Formula & Space group & Functional & Remark & Result & measured \\
\hline
Cs2Mg2SbBi & P4mm & PBE & doubtful & mean electronic relative permittivity 8.929 & - \\
Ta2O5 & Cmmm & PBEsol & - & mean electronic relative permittivity 5.492; long-wavelength refractive index (mean over directions) 2.343; lowest optical phonon at the zone centre (negative if imaginary) 19.85 cm⁻¹ & Ta2O5 (phase not stated): electronic permittivity 4.84 (refractive index squared), refractive index 2.27 (at 488 nm) \\